Crystal  Space group  Case  Theory  Remark  Result
BaCaMg  I4mm  -  DFT (PBEsol)  -  directionally averaged resistivity–mean free path product 20.49 10⁻¹⁶ Ω m²; basal-plane ρλ 19.61 10⁻¹⁶ Ω m²; ρ × λ parallel to the c axis 22.51 10⁻¹⁶ Ω m²; Poisson's ratio from the Hill-averaged bulk and shear moduli 0.250; longitudinal sound velocity v_l (polycrystalline) 3.312 km/s; aggregate shear-wave velocity V_S 1.912 km/s
Mo₄CoSi  I422  -  WC  -  calculated VBM–CBM gap 0.00 eV
Cd₈S₆SeTe  R3m  -  hybrid DFT (HSE06)  -  ΔH_f -0.74 eV/atom
Ba2AuCu  R3m  -  DFT (r2SCAN)  -  ΔH_f -0.40 eV/atom
Zr₂TiC₃  I4/mmm  -  DFT (PBEsol)  -  ΔH_f -0.86 eV/atom
Mg₅ZnO₆  P-3m1  (0001) biaxial strain, ε = +0.75%  DFT (r2SCAN)  -  atomic volume 9.4 Å3/atom
Cd₆Zn₂SSe₇  P3m1  (0001) biaxial strain, ε = +1.5%  hybrid DFT (HSE06)  -  calculated VBM–CBM gap 1.63 eV
inverse perovskite Er₃InN  -  -  DFT (r2SCAN)  -  calculated VBM–CBM gap 0.00 eV
Hf₄NbMoC₆  C2/m  -  MACE-MPA-0 (machine-learned potential)  -  Hill shear modulus 193.7 GPa; Hill-averaged Young's modulus 479.5 GPa; highest Γ-point phonon frequency of the simulation cell 682.4 cm^-1; Poisson's ratio from the Hill-averaged bulk and shear moduli 0.238; longitudinal sound velocity v_l (polycrystalline) 7.063 km/s; aggregate shear-wave velocity V_S 4.144 km/s
NaGaSe2O8  C2/m  -  hybrid DFT (HSE06)  -  lowest optical phonon frequency at Γ (imaginary shown as negative) 74.84 cm^-1
VCl₃  R-3c  -  AM05  -  net spin moment 0.50 Bohr magnetons per atom
La₂CaTiO₆  R-3  -  DFT (r2SCAN)  -  ΔH_f -3.61 eV/atom
Cd₂Hg₃Te₅  R3m  -  DFT (PBEsol)  without LO-TO splitting  highest-frequency Γ mode without LO–TO splitting 152 cm^-1
In₃AlP₄  I-42m  -  DFT (PBEsol)  doubtful  static k value 13.0
SrLa₂  I4/mmm  -  hybrid DFT (HSE06)  -  calculated VBM–CBM gap 0.00 eV
MoSiC2  P3m1  -  DFT (PBEsol)  -  ΔH_f 0.17 eV/atom